Simulation summary

We ran ωB97X-D3(BJ) on gaseous MgClI (name: chloroiodomagnesium) and found that its ZPE is 0.062 eV.

When interstitial H next to interstitial N in wurtzite GaN (space group P63mc) (charge +1, spin 1/2, about C1 symmetry, nucleus: Ga with 4 N at 1.89 to 1.99 Å, 2.73 Å from the atom with the most spin) is calculated with DFT-HSE06 (remark: the isotropic part lacks core polarization), the smallest-magnitude principal value of the ⁶⁹Ga hyperfine tensor is 53.4 MHz, the gallium-69 hyperfine parameter along the principal axis of second-strongest coupling is 55.7 MHz and the ⁶⁹Ga A-tensor eigenvalue of largest magnitude is 98.8 MHz.

When the Al vacancy on Al-terminated L10 TiAl(001) (lowest-energy termination, no surface reconstruction) is calculated with DFT-PBEsol (remark: the same calculation in r2SCAN missed its lab check on pure metals' adatoms), the migration energy barrier is 0.55 eV and the activation energy for diffusion (formation + migration), stoichiometric crystal at 300 °C is 1.32 eV.

When gaseous WH(OH)(CO)5 is calculated with ωB97X-D3(BJ), the dipole moment is 0.73 D.

When ZrCl4 adsorbed on Si(110), with one H on each top Si atom (coverage 0.80 per nm², intact) is calculated with rev-vdW-DF2//r²SCAN+rVV10 (remark: not checked against measurements), the E_ads (negative for stable adsorption) is -0.36 eV.

When the reaction SiH3SiH2* → SiH3* + SiH2* on Si/Ti-terminated C54-TiSi2(131) (axes a < b < c) is calculated with rev-vdW-DF2 (remark: this method missed its lab check; an adsorbate has partly split), the E_a from the adsorbed reactant is 0.06 eV.

We ran optB88-vdW//rev-vdW-DF2 on the reaction CH* → C* + H* on Ru/Si-terminated CsCl-type RuSi(110) (remark: not checked against measurements) and found that its ΔE_rxn (species adsorbed separately) is 0.44 eV.

We ran r²SCAN-D4/SMD//B3LYP-D4 on the aqueous cleavage of the Si-As bond of SiH2(OH)-AsH2 (a cluster model of arsenic-doped silicon) by water (3 additional explicit water molecules, pure water, direct pathway without an adduct) (remark: this method missed its lab check) and found that its G_rel of the reactant complex (RC) at 25 °C, with the infinitely separated reactants set to zero is 11.1 kJ mol⁻¹, its ΔG‡(TS1) from separated reactants for Si–O formation, Si–As cleavage and H transfer at 25 °C is 72.1 kJ mol⁻¹, its intermediate free energy referenced to the free reactants (bond broken, entering group bonded to the centre, 25 °C) is 39.3 kJ mol⁻¹ and its ΔG of the product complex vs. separated reactants (25 °C) is -56.4 kJ mol⁻¹.

When a vacancy of O next to a vacancy of O in HfZrO4 (space group Pc) (an ordered alloy, in its lowest form at each charge) is calculated with DFT-r2SCAN (remark: not checked against measurements), the lowest principal elastic dipole moment at charge +2 and E_F = E_v (positive sign: defect expands the lattice) is -7.8 eV, the P_2 (principal elastic dipole components ordered P_1 ≤ P_2 ≤ P_3, positive = expansive), q = +2, E_F = E_VBM is -2.0 eV and the elastic dipole tensor, max. principal value (q = +2, E_F at VBM, > 0 for expansion) is 1.2 eV.

When neutral V(Ru) in Ru2Al3 (space group I4/mmm) (μ_Ru taken from the elemental phase) is calculated with DFT-r2SCAN (remark: not checked against measurements), the E_form is 2.67 eV.

We ran rev-vdW-DF2 on pseudomorphic lead on zirconium (0001) (remark: the same calculation in r2SCAN+rVV10 missed its lab check on wetting) and found that its energy per atom to add ML 1, referenced to strain-free bulk metal (negative if wetting) is -0.71 eV, its layer-resolved formation energy per atom, ML 2, relative to unstrained bulk metal is 0.27 eV, its γ(1 ML/substrate) − γ(bare substrate), with μ_metal = E_bulk is -1.28 J m-2 and its energy cost per atom of placing the first monolayer in the second layer, with the substrate's top layer above it is 0.74 eV.

When Al self-diffusion along the Σ5 (210)[001] symmetric tilt grain boundary in fcc Al is calculated with RPBE (remark: the same calculation in r2SCAN missed its lab check), the Al vacancy formation energy is 0.40 eV and the formation energy E_f of the Al self-interstitial defect is 0.22 eV.

We ran ωB97M-V//ωB97X-D3(BJ) on the gas-phase dissociation Mo(NtBu)(NMe2)⁺ → Mo(NtBu)⁺ + NMe2 (remark: not checked against measurements; a ground state's spin is unsure) and found that its E_diss at 0 K is 3.14 eV.

We ran DFT-r2SCAN on fcc Rh Σ9 (114)[1-10] symmetrical tilt grain boundary with H impurity (1.23 nm² per solute atom) (remark: this method missed its lab check) and found that its ΔE_seg for the lowest-energy segregation site, bulk Rh interstitial reference (negative = attractive) is -0.21 eV.

We ran PBEsol + defect scattering theory on off-center S on the Al site in CuAl2 (space group I4/mcm) (remark: not checked against measurements) and found that its orientationally averaged specific residual resistivity (dilute limit) is 10.5 μΩ cm per at.%.

When Si(N) in β-Si3N4 (on N bonded to 3 Si at 1.74 Å on average, magnetization 1 μB per cell at charge 0 and 0 μB per cell at charge -1, not the lowest-energy form at charge 0) is calculated with HISS (remark: one charge is never the lowest (negative U); from an extrapolated curve; such barriers missed their lab check, and real ones can be far lower), the classical h⁺ capture barrier (CCD curve crossing, q_initial = -1) is 1.94 eV.

We ran PBEsol (partly with r²SCAN force constants) + T-matrix and Boltzmann transport on Fe(B) in cubic BAs (neutral charge state with 1 unpaired electron) (remark: the same calculation in r2SCAN missed its lab check; leaves out scattering by the defect's spin or reorientation; rough, as its spin state depends on the k-points) and found that its phonon thermal conductivity at room temperature and a defect density of 1 × 10¹⁷ cm⁻³ is 1220 W/mK, its lattice thermal conductivity κ_L (300 K, 1e18 defects/cm³) is 1000 W/mK, its lattice thermal conductivity at room temperature for a defect concentration of 1 × 10¹⁹ cm⁻³ is 413 W/mK and its lattice thermal conductivity (LTC) with 1 × 10^20 defects/cm^3 at room temperature is 82.7 W/mK.

We ran DFT-r2SCAN on LiTaO3 (space group R3c) (LiNbO3-type structure, in tension along [10-10], other stresses relaxed) (remark: this method missed its lab check) and found that its ideal strength in tension (first peak of the true stress vs. strain curve) is 13.4 GPa and its ratio of theoretical strength to Young's modulus (σ_th/E) is 0.062.

When one added water molecule (whole or as two hydroxyls) in amorphous In-Zn oxide (In:Zn = 1:1) (at a site beside a void where it rests at charge 0 as two hydroxyls, with O bonded to Zn at 1.98 Å, Zn at 2.08 Å, In at 2.32 Å, and O bonded to Zn at 2.03 Å, Zn at 2.03 Å, In at 2.24 Å, Fermi level at the conduction band minimum, against water vapour) is calculated with HISS (remark: a learned potential made the glass; not checked against measurements, and a related check on crystals missed; without dispersion; one site in one model; includes a lasting rearrangement of the glass), the formation energy in charge state 0 is -1.75 eV.

When Si2Cl6 adsorbed on a free monolayer of MoS2 (coverage 0.72 per nm², intact) is calculated with ωB97M-V//r²SCAN+rVV10 (remark: not checked against measurements), the E_ads (negative for stable adsorption) is -0.62 eV.

When F(i) in MgO (BTE-RTA, T = 300 K, q = -1, n_def = 1e20 cm⁻³, carrier-phonon scattering not included) is calculated with r²SCAN + T-matrix and Boltzmann transport (remark: this method missed its lab check on dopants that give free carriers; the defect's scattering is probably a little low; may not be converged in the phonon mesh), the frequency below which phonons carry 50% of the heat is 6.8 THz and the mean free path below which phonons carry 50% of the heat is 24 nm.

When a surface Si atom (bonded to 4 O, and to O of the adsorbate; 1.5 Å below the adsorbate-free surface's top heavy atom) beside intact adsorbed HCOOH on dehydrated a-SiO2 (strained, exposed Si sites, 1.4 free OH nm⁻²) (surface concentration Γ = 0.69 nm⁻²) is calculated with PBEsol ΔSCF on r²SCAN+rVV10 geometries (remark: its lab check passed, but had no case like this; one small patch, and a learned potential made the glass; the surface is metastable, as it has a lower form; at best metastable, as a reacted form is lower), the Si 2p3/2 XPS peak position on a binding-energy scale zeroed at the adsorbate-free surface's vacuum level and calibrated with one measured line is 109.38 eV and the ΔBE(Si 2p3/2) vs. the substrate peak is 0.81 eV.

When the reaction [C4H12NSi]* + Ru(tmm)(CO)3 → [C4H12NSi]Ru(tmm)(CO)2* + CO (Ru(tmm)(CO)3 = tricarbonyl(trimethylenemethane)ruthenium) at a full inhibitor layer of bis(dimethylamino)dimethylsilane (bound by SiMe2(NMe2)2 + H* → SiC4H12N* + C2H7N; 2.0 per nm²) on a-TiO2 slab with 4.1 surface OH per nm² (in-plane cell area 1.46 nm²) is calculated with r²SCAN+rVV10 (remark: not checked against measurements; an unconfirmed saddle; one patch of a glass that a learned potential made), the transition-state energy relative to the separated reactants is 1.30 eV and the transition-state energy relative to the adsorbed state is 1.92 eV.

When wurtzite-type AlN with Sc substituting 16.7% of the cations in c-axis-oriented columns (relaxed lattice, Al40Sc8N48 simulation cell, single ferroelectric domain) is calculated with r²SCAN+rVV10, the C11 is 354 GPa, the C12 is 151 GPa, the C13 is 122 GPa, the C33 is 299 GPa and the C44 is 112 GPa.